Simulation summary

cubic Gd2Zr2O7 (Fd-3m, no. 227) by r²SCAN → maximum sphere-projected spin moment 6.86 μB, average spin splitting in the highest 1 eV of occupied states 0.023 eV, mean spin-splitting energy over the first 1 eV of the unoccupied bands 0.011 eV
monoclinic Tl3Bi2MnSe6 (C2/m, no. 12) by r2SCAN+rVV10 → enthalpy of formation -0.5 eV per atom
MnGaSn (I4/mmm) by r²SCAN → bulk modulus B0 67 GPa
cubic Fr2SeCl6 (Fm-3m, no. 225) by HSE06 → calculated minimum vertical gap between the valence and conduction bands 3.55 eV, calculated band-gap energy (incl. SOC) 3.34 eV, calculated Eg^dir (with SOC) 3.53 eV
cubic CrNiRuAl (F-43m, no. 216) by r²SCAN → R(450 nm) 55 %, R(550 nm) 51 %, R(633 nm) 53 %, R(650 nm) 54 %
tetragonal Ni3Zn (I4/mmm, no. 139) by r²SCAN → nearest-neighbour spacing d(Ni–Ni) 2.48 Å, NN Ni–Zn separation 2.48 Å
alpha-Ca(BH4)2 (Fddd) by r²SCAN → atomic volume 9 Å3/atom
Ag4Au5Sn (P4/mmm) by r²SCAN → electron occupation of the 5p subshell per tin atom 2.6, barycentre of the filled part of the Sn 5p band referenced to the Fermi energy -4.17 eV
monoclinic K2V2O5 (C2/m, no. 12) by r2SCAN+U shifted to the HSE06 gap → photon energy at which the direct absorption coefficient reaches 1 μm⁻¹ 3.40 eV, calculated excess of the optical onset over the energy gap 0.15 eV, photon energy at which the direct absorption coefficient reaches 10 μm⁻¹ 3.51 eV, direct-transition absorption coefficient α(589 nm) 0.00 per μm, photovoltaic efficiency limit of a 0.5 μm film from direct optical transitions 1.6 %
T-YTaO4 by r²SCAN → slope of Eg versus pressure 1.0 meV/GPa, calculated band gap volume deformation potential -0.14 eV, calculated hydrostatic deformation potential of the lowest direct gap (dE/d ln V) -1.10 eV, bulk modulus −V(∂P/∂V) 138 GPa
orthorhombic YbMgPd (Pnma, no. 62) by r²SCAN → mean Yb Bader volume 18.3 Å³, mean Mg Bader volume 8.0 Å³, mean Pd Bader volume 38.2 Å³
paraelectric Sn2P2S6 by r²SCAN → bulk modulus B0 20 GPa
rhombohedral LaNiO3 (R-3c, no. 167) by r2SCAN+U → enthalpy of formation -2.5 eV per atom
orthorhombic Sc7AsS5 (Cmcm, no. 63) by r²SCAN → zz component of the As electric-field-gradient tensor in its principal axis system 9.07 ×10²¹ V/m², As quadrupolar asymmetry parameter ηQ 0.73, magnitude of the As quadrupole coupling constant 68.2 MHz, As NQR frequency ν_NQR (highest line) 37.0 MHz
monoclinic Tm5Ru2O12 (C2/m, no. 12) by r²SCAN → electron DOS effective mass 7.2 m_0, effective density of states in the conduction band at 300 K 4.8e+20 cm^-3, ΔE to next CB (same spin) 0.04 eV, mh* 20 m_0, hole DOS mass mdh 12 m_0, 300 K effective density of valence-band states NV 1e+21 cm^-3
δ-TaN (Fm-3m) by r²SCAN → electron occupation of the 5d subshell per tantalum atom 3.4, barycentre of the filled part of the Ta 5d band referenced to the Fermi energy -4.89 eV, electron occupation of the 2p subshell per nitrogen atom 4.2, barycentre of the filled part of the N 2p band referenced to the Fermi energy -7.11 eV
tetragonal Na2UCl6 (P42/mnm, no. 136) by r2SCAN+U → U-projected spin moment magnitude from a calculation with spin-orbit coupling 1.77 μB, net spin moment μS from a spin-orbit calculation 1.89 μB per formula unit
monoclinic Ag2Nb4O11 (Cc, no. 9) by r²SCAN → mh* (∥ c) 4.3 m_0, b-axis hole effective mass 17 m_0, mh* normal to the bc plane 18 m_0
monoclinic CaZn(AsO4)F (C2/c, no. 15) by r²SCAN → magnitude of the Zn quadrupole coupling constant 7.58 MHz, Zn NQR frequency ν_NQR (highest line) 2.06 MHz, zz component of the As electric-field-gradient tensor in its principal axis system 1.55 ×10²¹ V/m², As quadrupolar asymmetry parameter ηQ 0.54, magnitude of the As quadrupole coupling constant 11.6 MHz, As NQR frequency ν_NQR (highest line) 6.10 MHz
orthorhombic TaW2 (Cmcm, no. 63) by r²SCAN → real part of the dielectric constant at a wavelength of 633 nm -2.2, ε2 at 633 nm 24
tetragonal Sr2Pd3AuGe4 (P-4m2, no. 115) by r²SCAN → Fermi-level DOS including spin-orbit effects 0.43 per eV per atom
orthorhombic Fr2CuMnS4 (Fddd, no. 70) by r2SCAN+rVV10 → zz component of the Mn electric-field-gradient tensor in its principal axis system 0.34 ×10²¹ V/m², Mn quadrupolar asymmetry parameter ηQ 0.20, magnitude of the Mn quadrupole coupling constant 2.73 MHz, Mn NQR frequency ν_NQR (highest line) 0.814 MHz, zz component of the S electric-field-gradient tensor in its principal axis system -6.80 ×10²¹ V/m², S quadrupolar asymmetry parameter ηQ 0.91
rhombohedral RbNa2LaCl6 (R3, no. 146) by r2SCAN+rVV10 → in-plane (ab) hole effective mass 7.3 m_0, mh* (∥ c) 28 m_0
hexagonal Sc4BiP3 (P63/mmc, no. 194) by r²SCAN → volume-normalized absorption cross section of a small nanosphere in water (400–700 nm) 14 μm²/μm³, volume-normalized absorption cross section of a small nanosphere in water (700–1350 nm) 7.6 μm²/μm³
triclinic C16H18CuN4O12 (P-1, no. 2) by r2SCAN+rVV10 → enthalpy of formation -0.6 eV per atom
tetragonal Co2ZnGa (I4/mmm, no. 139) by r2SCAN with spin–orbit coupling → Co orbital moment for magnetization along the c axis 0.079 μB, Co orbital magnetic moment (spin quantization axis along a) 0.051 μB
CrVO4 (P21) by r2SCAN with spin–orbit coupling → orbital contribution to the Cr magnetic moment with spins oriented along [−0.42 0 1] -0.026 μB, orbital contribution to the V magnetic moment with spins oriented along [−0.42 0 1] -0.004 μB, Cr orbital moment for magnetization along the b axis -0.026 μB, V orbital moment for magnetization along the b axis -0.003 μB
Ca2IrZnN (P4/mmm) by r²SCAN → imaginary part of the interband dielectric function at 3 eV 8.7, imaginary part of the interband dielectric function at 5 eV 3.4
rhombohedral Hf2Pd3Cu3 (R32, no. 155) by r²SCAN → bare intraband plasma frequency ħω_p 3.77 eV, smallest principal Drude plasma energy ħω_p 3.59 eV, lowest plasmon energy ħω_pl 10.79 eV, percentage of solar radiation absorbed by an opaque slab 50 %, T_vis of a 10 nm film 18 %, width of the photon-energy range with hyperbolic dispersion 0.00 eV
triclinic Co2MnV3(PO4)6 (P1, no. 1) by r2SCAN+U → effective electron mass at 9° to the c direction 8.2 m_0, electron effective mass at 14° from the normal to the bc plane 23 m_0, electron effective mass me* at 23° to [1−10] 43 m_0
orthorhombic TaCrB (Pnma, no. 62) by r²SCAN → average Bader charge of Ta 1.18 e, average Bader charge of Cr 0.33 e, average Bader charge of B -1.50 e
triclinic C16H20N10O8Zn (P-1, no. 2) by r2SCAN+rVV10 → NN Zn–O separation 2.08 Å